CsAu intermetallic (space group Pm3̄m), -1.2% uniaxial strain along [001] | PBEsol+D3 | hole effective mass (harmonic mean over directions): 0.114 mₑ